- NH2- and NH-bearing amorphous Si3N4 in reconstructed form, with HCl added at 3.4 per nm², recoil ejection of NH3 from the surface, 1.16 nm² cell, 0 K, one simulation of a 4.206 eV kick along the outward normal to the whole NH3 unit, which is anchored by 1 N-Si bond and whose N sits 2.00 Å below the top atom: r2SCAN molecular dynamics (remark: may be off, as the trajectory didn't conserve energy well; a learned potential made the glass) kinetic energy of the NH3 along the normal (at 125.02 fs) 0.27 eV